Simulation summary

Formula & Symmetry & Functional & Bulk modulus B0 [GPa] \\
\hline
Ba3ZrPb2O9 (barium zirconium lead oxide) & P4/mmm & MACE-MPA-0 (machine-learned potential) & 113 \\
C2NbSi & P6_3mc & PET-OMAD-S (machine-learned potential) & 195 \\
WRuIrCo & Pmmm & GGA-PBEsol & 345 \\
MgZn2S3 (magnesium zinc sulfide) & P3m1 & r²SCAN & 72 \\